Simulation summary

Crystal  Space group  System  Method  Result
ordered In0.125Al0.875N  Cm, no. 8  neutral Vac_Al center (site 3 of 5), 32-atom host supercell  TASK  net spin moment of the cell 3 μB; largest spin moment on one atom 0.305 μB
AlGa4InSb6  Cm, no. 8  -  PET-MAD-S 1.6 (machine-learned potential)  lowest optical phonon at the zone centre (negative if imaginary) 44.62 cm⁻¹
InCa6O8  Fm-3m, no. 225  -  LDA  density of states within about 0.4 eV of the Fermi level 0.624 states/eV per atom
LaV2Si2C  P4/mmm  neutral Si interstitial, 24-atom cell, from the pure elements  r2SCAN  defect formation energy 4.37 eV